Calculations on trigonal MgTlO6I in P312, #149 (at 12 GPa) with DFT-r2SCAN yield a calculated lowest direct band-gap energy E_dir of 1.791 eV.
Calculations on ZrAuIn2 in P4/mmm with WC yield a calculated electronic band gap of 0.00 eV.